Simulation summary

Formula, Method, Remark, "ΔEc relative to CdTe (G0W0, most stable surface) [eV]"
melilite-type Ba2MgGe2O7 (001), band alignment in G0W0 (on r2SCAN's bands), about 3.0 eV less on a face of like energy, 5.79